{"formula": "ZrHfO4", "sg": "Pc", "case": "nearest-neighbor H_i–Ga_Hf pair, polar orthorhombic phase, Hf and Zr in alternate (001) planes, charge +1, spin 1/2, about C1 symmetry, nucleus: Hf with 7 O at 2.09 to 2.29 Å, 3.49 Å from the atom with the most spin", "xc": "DD-PBE0 on HSE06 geometries", "remark": "a lower, rearranged state exists; the isotropic part lacks core polarization", "¹⁷⁷Hf Fermi contact hyperfine interaction [MHz]": -11.6, "¹⁷⁷Hf anisotropic hyperfine parameter b (A∥ = a + 2b) [MHz]": -0.33}
{"formula": "GaN (wurtzite), Ca content 8.33% and Ti content 8.33% of cation sites", "case": "(0001) film at -2% biaxial strain, one quasi-random Ga40Ca4Ti4N48 cell, uniform polarization reversal through the layered hexagonal structure", "xc": "HSE06 on r2SCAN+rVV10 geometries", "calculated VBM–CBM gap (at the transition state) [eV]": 2.90}
{"formula": "alpha-cristobalite SiO2 (101) surface, single silanol coverage 4.9 /nm²", "case": "reaction O-H* + Fe(acac)3 → O-Fe(acac)2* + Hacac (first ligand exchange), 1.63 nm² cell", "xc": "r2SCAN+rVV10", "remark": "this method missed its lab check on barriers; a higher saddle may lie on the way; no saddle was found", "E_a (relative to the adsorbed state) [eV]": 0.86, "effective energy barrier including the desorption step (largest climb from any state to any later state) [eV]": 0.86}
{"formula": "aqueous-phase scission of the germanium–silicon bond in Ge(SiH3)(OH)2-SiH3 (a molecular model for SiGe) by the HF2⁻ ion", "case": "6 further explicit waters, etchant at 1 mol/L, associative path", "xc": "PBE0-D3(BJ)/SMD//B3LYP-D4", "remark": "this method missed its lab check; ωB97M-V's barriers for Ge and SiGe are far above those from measured etch rates", "ΔG‡ at 25 °C (maximum rise in G from the reactants or any prior minimum) [kJ/mol]": 131.0, "base-10 logarithm of the per-bond Eyring rate in s⁻¹ at 25 °C and an etchant concentration of 1 mol L⁻¹": -10.2}
{"formula": "3-atom Rh cluster on hydroxylated monoclinic HfO2(-111), with 2.3 terminal OH and 2.3 bridging OH per nm²", "case": "lowest form found, unreacted with the surface", "xc": "PBEsol", "remark": "the same calculation in r2SCAN+rVV10 missed its lab check; may include a change of the surface itself; rests on an intact structure that is metastable against reacting with the surface", "cluster binding energy per atom vs. separated adatoms on the surface (positive = bound) [eV]": 0.34, "binding energy of one atom to the rest of the adsorbed cluster, relative to an isolated adatom (positive if bound) [eV]": 0.51}
{"formula": "Al3Pt2", "sg": "P-3m1", "case": "nearest-neighbor V_Al–O_i pair, vacancy on the 1a Al site", "xc": "RPBE", "remark": "not checked against measurements; a lower pair with a displaced host atom isn't counted; only metastable, as the same atoms are lower as a pair", "formation energy above that of the most favorable O site, at the Pt-rich extreme where the formation energy of a native defect falls to zero [eV]": 0.87, "formation energy above that of the most favorable O site, at the Al-rich extreme where the formation energy of a native defect falls to zero [eV]": 4.24, "defect formation energy relative to the lowest-energy O site, with chemical potentials halfway between their extremes [eV]": 2.29}
{"formula": "α-Al2O3", "sg": "R-3c", "case": "nearest-neighbor F_O–C_Al pair, charge +1, spin 1/2, about C1 symmetry, nucleus: Al with 6 O at 1.76 to 2.17 Å, 3.14 Å from the atom with the most spin", "xc": "HSE06", "e²qQ/h of ²⁷Al [MHz]": 7.50, "asymmetry parameter η": 0.86, "N↑ − N↓ in the atom's Voronoi cell [electrons]": 0.007, "net s-electron spin within the atom's projector augmented-wave sphere [electrons]": 0.001, "N_p↑ − N_p↓ in the atom's PAW sphere [electrons]": 0.002, "d-projected spin magnetization within the atom's PAW sphere [electrons]": 0.001}
{"formula": "reaction Ir(C2H4)2(Cp)* + O* → Ir(C2H4)2* + cyclo[CH(O)CHCHCHCH]* on Ir(111) precovered with 5.0 O per nm²", "case": "1.61 nm² cell", "xc": "optB88-vdW//rev-vdW-DF2", "remark": "the same calculation in rev-vdW-DF2 missed its lab check on clean surfaces' barriers; the path may rise further; only an estimate, as no saddle converged", "transition-state energy relative to the separately adsorbed reactants [eV]": 1.39}
{"formula": "bare p(2x2) Si(100) slab with buckled Si–Si dimers", "case": "band of the N-C stretch of CH3 bonded to N (mixed with the C-C stretch of CH3 bonded to C; the lower in wavenumber of 2 such; 3 modes per cell) at the reacting site after the step Hf(NEtMe)4 → Hf(NEtMe)3* + NEtMe*, 1.2 nm² cell", "xc": "PBEsol", "remark": "not checked against measurements; the product may have lower forms", "IR band intensity per simulation cell (electric field along the surface normal) [km/mol]": 17}
{"formula": "4H-SiC", "sg": "P63mc", "case": "Ti on Si's site next to interstitial C, 4H polytype, charge +1, spin 1/2, on the quasi-cubic site of Si, about Cs symmetry, nucleus: C with 1 C at 1.29 Å, 2 Si at 1.89 Å and 1 Ti at 2.31 Å, with the most spin", "xc": "PBEsol on HSE06 geometries", "remark": "this charge is never the stable one", "isotropic HFCC for ¹³C [MHz]": 21.8, "axial component b of the carbon-13 hyperfine tensor (A∥ = a + 2b) [MHz]": 22.7, "N↑ − N↓ in the atom's Voronoi cell [electrons]": 0.245}
{"formula": "cubic GaP", "case": "Ga_P, net spin 1 μB at charge -1 and 0 μB at charge -2", "xc": "DD-r2SCAN", "remark": "such values missed their lab check", "vertical photoluminescence energy for electron capture at charge -1 [eV]": 0.83, "vertical photoionization energy for electron emission from charge state -2 [eV]": 1.37, "E_em for hole capture at q = -2 (vertical, if radiative) [eV]": 0.99, "vertical absorption energy for exciting a valence band electron to the defect at charge -1 [eV]": 1.53}
{"formula": "clean MgO(100) slab", "case": "N atom (bonded to C and W, and to Mg of the surface) of intact adsorbed W(NtBu)2(NMe2)2, coverage 0.57 per nm²", "xc": "PBEsol ΔSCF on r2SCAN+rVV10 geometries", "remark": "its lab check passed, but had no case like this", "N 1s BE (vs. E_vac of the adsorbate-free surface, one-point calibration to experiment) [eV]": 402.15}
{"formula": "β-Si3N4(0001) with surface densities of 6.0 nm⁻² for NH2 and 6.0 nm⁻² for NH", "case": "band of the wag of NH2 bonded to Hf and Si (mixed with the twist of NH2 bonded to Hf and Si; the highest in wavenumber of 4 such; one mode per cell) at the reacting site after the step N-H* + HfI4 → N-HfI3* + HI, 1.5 nm² cell", "xc": "r2SCAN+rVV10", "remark": "the product may have lower forms", "portion of the band attributable to the stated motion [%]": 53}
{"formula": "reaction Al(Me-amd)I* → Al(Me-amd)* + I* on Al-terminated Ni2Al3(10-11)", "case": "Me-amd: N,N'-dimethylacetamidinate", "xc": "rev-vdW-DF2", "d(Al–I) at the transition state for the bond being cleaved [angstrom]": 2.82, "absolute value of the transition-state imaginary frequency, frozen slab [1/cm]": 27, "Q_ads^TS (Bader, net) [e]": -1.99, "ΔZPE‡ (forward) [eV]": -0.02}
{"formula": "AlN(0001), with three F for every four top Al atoms", "case": "C atom (bonded to H, N and C; C-N 1.35 Å, C-C 1.38 Å) of intact adsorbed pyridine, coverage 1.00 per nm²", "xc": "r2SCAN ΔSCF on r2SCAN+rVV10 geometries", "remark": "its lab check passed, but had no case like this; the slab has an unscreened polarization field; the slab's own field lowers the top's lines by roughly 0.55 eV against the substrate's; a bond of the surface opens", "C 1s BE (vs. E_vac of the adsorbate-free surface, one-point calibration to experiment) [eV]": 291.49}
{"formula": "the reaction Ru(hfac)2(CO)2(g) + 8 chd(g) → Ru(s) + 9 C6H6(g) + 6 CO(g) + 12 HF(g)", "case": "chd: 1,3-cyclohexadiene, hfac: hexafluoroacetylacetonate", "xc": "optB88-vdW//rev-vdW-DF2", "remark": "this method missed its lab check, putting depositions too far uphill", "ΔE_elec of reaction [eV]": -1.91, "thermodynamic driving force as ΔG of reaction at 200 °C, each gas at 1 bar [eV]": -15.60, "thermodynamic driving force as ΔG of reaction at 300 °C, each gas at 1 bar [eV]": -18.21, "thermodynamic driving force as ΔG of reaction at 400 °C, each gas at 1 bar [eV]": -20.83}
{"formula": "aqueous-phase scission of the silicon–oxygen bond in Si(OH)3-OSi(OSiH3)3 (a molecular model for SiO2) by the HF2⁻ ion", "case": "3 further explicit waters, etchant at 1 mol/L, associative path", "xc": "ωB97M-V/C-PCM//B3LYP-D4", "remark": "this method missed its lab check; the change with temperature is unreliable", "base-10 logarithm of the per-bond Eyring rate in s⁻¹ at 80 °C and an etchant concentration of 1 mol L⁻¹": 2.6}
{"formula": "Hf on Si's site near the interface of monoclinic HfO2(001) on amorphous SiO2", "case": "1.6 Å into the amorphous SiO2 from interface 2, at a site bonded to 4 O", "xc": "TASK", "remark": "one site in one model; one charge is only metastable; includes a wider rearrangement of the stack; the same calculation in HSE06 missed its lab check", "ε(0/-1) − E_VBM (monoclinic HfO2) [eV]": 5.73}
{"formula": "clean Rh(111)", "case": "C atom (in C2H5N; bonded to 3 H and N) of the adsorbed product of the step NMe2* → MeN=CH2* + H* (earlier: NMe2 is adsorbed alone), coverage 1.01 per nm²", "xc": "RPBE ΔSCF on r2SCAN+rVV10 geometries", "remark": "not checked against measurements; the product may have lower forms", "core-level C 1s binding-energy shift (relative to C bonded to 3 H and N in gaseous HNMe2, after adding the adsorbate-free surface's work function) [eV]": -1.37}
{"formula": "amorphous oxide of Ga and Zn in the atomic ratio 1:2", "case": "Ga atom (bonded to 4 O; 3.81 Å from the defect) at an O vacancy (charge +2; the missing O was bonded to 1 Ga and 2 Zn; nearest metals Zn at 2.1 Å, Zn at 2.1 Å, Ga at 2.5 Å, Zn at 2.9 Å and Zn at 3.3 Å)", "xc": "r2SCAN", "remark": "not checked against measurements; a learned potential made the glass; includes a lasting rearrangement of the glass; without the cell's charged background, about 0.2 eV higher per unit of positive charge; with the core hole its sign may differ", "initial-state chemical shift of the Ga 1s binding energy from its mean in the defect-free film [eV]": 0.03, "initial-state Ga 1s core-level shift (CLS) from the same atom's binding energy in the pristine structure [eV]": 0.11}
{"formula": "vacancy-compensated Al-doped rocksalt Zn0.67Mg0.33O (Al on 8.33% and vacancies on 4.17% of all cation sites)", "case": "stress-free, one quasi-random Zn26Mg16Al4O48 cell", "xc": "r2SCAN+rVV10", "mean q_B(Zn) [e]": 1.33, "mean q_B(Mg) [e]": 1.75, "mean q_B(Al) [e]": 2.58, "mean q_B(O) [e]": -1.52}
{"formula": "cleavage of the Ga–As bond by HCl in water for the Ga(OH)2(H2O)-AsH2 cluster model of GaAs", "case": "3 further explicit waters, etchant at 1 mol/L, its parts already together, an alternative to the lowest path found, direct path with no adduct", "xc": "ωB97M-V/SMD//B3LYP-D4", "remark": "this method missed its lab check; the metal has fewer neighbors than in many solids, so may react far more easily than its film; the metal may hold too few waters; ωB97M-V's barriers on metals are below measured ones", "ΔG‡ at 25 °C (maximum rise in G from the reactants or any prior minimum) [kJ/mol]": 90.6}
{"formula": "WO2Cl2 + PH3 → WO2(PH2)Cl + HCl (gas-phase protonolysis)", "xc": "CCSD(T)//ωB97X-D3(BJ)", "remark": "the same calculation in ωB97M-V missed its lab check on transition metals' reaction enthalpies", "enthalpy of reaction at 298 K [kJ/mol]": 79.6}
{"formula": "bixbyite Sc2O3", "case": "Cd_Sc, on the 8a site with 6 O neighbours at a mean 2.12 Å", "xc": "r2SCAN", "remark": "this charge state isn't settled", "d_min(Cd–O), q = +1 [angstrom]": 2.20, "Δr(Cd) from the lattice site, q = +1 [angstrom]": 0.00}